DFT results

RPBE gives SnPbSi$_{4}$C$_{5}$Ge in Cm, #8 (remark: doubtful: it includes the strain energy of another functional's geometry) an energy of mixing from Sn2Si4C5Ge and Pb2Si4C5Ge in the Cm structure of 74.81 meV/atom.